{"compound": "Ag2AlGaS4", "space_group": "#156", "system": "1/1 superlattice", "method": "DFT (PBEsol)", "calculated bandgap [eV]": 0.85}
{"compound": "Co2Al2SiGe", "space_group": "#99", "system": "1/1 superlattice", "method": "DFT (PBEsol)", "calculated bandgap [eV]": 0.00}
{"compound": "Sr2La2LiCuS2Te4", "space_group": "#12", "system": "2/2 superlattice", "method": "DFT (PBEsol)", "calculated bandgap [eV]": 0.68}
{"compound": "MgHf2In", "space_group": "#123", "method": "MVS", "calculated bandgap [eV]": 0.00}